Computed values

r²SCAN gives Ba2TiRuO6 (Fm-3m) (starting from the I4/m structure) (remark: doubtful) a degree of spin polarisation around E_F of -100 % and a maximum spin magnetic moment on a single atom of 1.143 μB.
r2SCAN+rVV10 gives MnRu (Pm-3m) a degree of spin polarisation around E_F of 61.77 % and a maximum spin magnetic moment on a single atom of 3.382 μB.
PBE gives La2ScRuO6 (P4/mmm) (remark: doubtful) a degree of spin polarisation around E_F of -38.72 % and a maximum spin magnetic moment on a single atom of 0.671 μB.
PBE predicts that PtFe5 (C2/m) (keeping the PtNi5 lattice) has a degree of spin polarisation around E_F of -16.26 % and a maximum spin magnetic moment on a single atom of 2.529 μB.
PBEsol predicts that Bi2RuFeO6 (R3) (ε_biax = +1% in the (0001) plane) (remark: doubtful) has a degree of spin polarisation around E_F of 43.55 %.
PBEsol gives a sheet of CuF2 (on the lattice of AgF2) a degree of spin polarisation around E_F of -16.28 % and a maximum spin magnetic moment on a single atom of 0.636 μB.
optB88-vdW predicts that Mg2LaNi9 (R-3m) (-0.5% biaxial strain in the (0001) plane) (remark: doubtful) has a degree of spin polarisation around E_F of -14.98 %.
PBEsol gives Mn2Co5Pt (P4/mmm) a degree of spin polarisation around E_F of -8.92 % and a maximum spin magnetic moment on a single atom of 1.742 μB.
PBEsol predicts that HfVTi2O8 (Cmm2) (ε_biax = +1% in the (100) plane) (remark: doubtful) has a degree of spin polarisation around E_F of 92.95 %.
PBEsol gives NaCuVO4 (Cmcm) a degree of spin polarisation around E_F of -60.02 % and a maximum spin magnetic moment on a single atom of 0.603 μB.
WC gives LiCo6Bi4 (P-6m2) a degree of spin polarisation around E_F of -34.83 % and a maximum spin magnetic moment on a single atom of 1.155 μB.
rSCAN predicts that Ti2AlRuO6 (R3) has a degree of spin polarisation around E_F of 99.96 % and a maximum spin magnetic moment on a single atom of 0.503 μB.
PBE predicts that VNbO4 (Cmmm) (remark: doubtful: differences from other cells or methods may come from unequal k-meshes, smearings or other settings) has a degree of spin polarisation around E_F of 84.99 %.
optB86b-vdW gives VAlO3 (R-3) a degree of spin polarisation around E_F of 99.77 % and a maximum spin magnetic moment on a single atom of 1.786 μB.
PBE gives ErTaO4 (I-4m2) a degree of spin polarisation around E_F of -100 % and a maximum spin magnetic moment on a single atom of 2.866 μB.
RPBE gives TiVO4 (P2) (remark: doubtful: the average over energy may be far from the value at the Fermi level itself, and can even change the other way) a degree of spin polarisation around E_F of 79.27 %.
PBE gives Fe2Co3Ag3 (P4mm) (uniaxial strain ε = +1.2% along [100]) (remark: doubtful) a degree of spin polarisation around E_F of -52.19 %.
PBEsol predicts that MnFeCo3Ni3 (P-4m2) (+3.6% biaxial (001) strain at constant perpendicular cell length) (remark: doubtful) has a degree of spin polarisation around E_F of -26.49 % and an E_strained − E_unstrained of 32.85 meV per atom.
PBE gives MnFePt2 (Pmmm) (remark: not the ground state) a degree of spin polarisation around E_F of -42.64 % and a maximum spin magnetic moment on a single atom of 3.671 μB.
PBEsol predicts that CeAlSn (I41md) (ε_biax = -2.4% in the (001) plane) has a degree of spin polarisation around E_F of 79.51 %, a maximum spin magnetic moment on a single atom of 0.729 μB, an E_strained − E_unstrained of 9.839 meV per atom and a mean in-plane stress (negative in compression) of -2.774 GPa.
PBE gives Ti2NbMoO8 (Pm) a degree of spin polarisation around E_F of 17.97 %.
PBEsol predicts that CrNb3S6 (P6322) (FM state) has a degree of spin polarisation around E_F of 48.97 %.
PBEsol gives MnZn (Pm-3m) (remark: doubtful) a degree of spin polarisation around E_F of -44.56 %, a VRH shear modulus G of 40.01 GPa, an isotropic Young's modulus in the Voigt–Reuss–Hill (VRH) scheme of 109.2 GPa, an elastic stiffness c11 of 137.5 GPa, an elastic stiffness c12 of 133.9 GPa and an elastic stiffness c44 of 124.8 GPa.
LDA predicts that Cr3SnO8 (C2/m) (ε_biax = +1.5% in the (001) plane) (remark: doubtful: the average over energy may be far from the value at the Fermi level itself, and can even change the other way) has a degree of spin polarisation around E_F of 88.05 %.
r2SCAN+rVV10 gives β-H2CoO2 (-1.5% biaxial (0001) strain at constant perpendicular cell length) a degree of spin polarisation around E_F of -100 %, a maximum spin magnetic moment on a single atom of 2.702 μB, an E_strained − E_unstrained of 2.353 meV per atom and a mean in-plane stress (negative in compression) of -3.223 GPa.
PBEsol predicts that Mn2PAs (Pmn21) (+3% biaxial strain in the (001) plane, other dimensions held) has a degree of spin polarisation around E_F of -31.94 %, a maximum spin magnetic moment on a single atom of 1.727 μB and a mean in-plane stress (negative in compression) of 9.467 GPa.
PBE gives CoAgCu6 (P4/mmm) (ε_biax = -3% in the (001) plane) a degree of spin polarisation around E_F of -60.28 %, a maximum spin magnetic moment on a single atom of 1.383 μB and an E_strained − E_unstrained of 12.16 meV per atom.
PBEsol gives MnCoPtNi (Imma) (remark: doubtful) a degree of spin polarisation around E_F of -7.35 %.
WC predicts that La2RuVO6 (P4/mmm) (P = 7.5 GPa) has a degree of spin polarisation around E_F of 59.08 %.
PBE gives BaSr2Ru3O9 (P4/mmm) a degree of spin polarisation around E_F of -6.29 %.
SCAN gives LiLaRu2O6 (P4/mmm) (P = 20 GPa) (remark: doubtful) a degree of spin polarisation around E_F of -44.21 % and a maximum spin magnetic moment on a single atom of 1.362 μB.
PBEsol gives Rb2CrF6 (Fm-3m) a degree of spin polarisation around E_F of 100 % and a maximum spin magnetic moment on a single atom of 1.884 μB.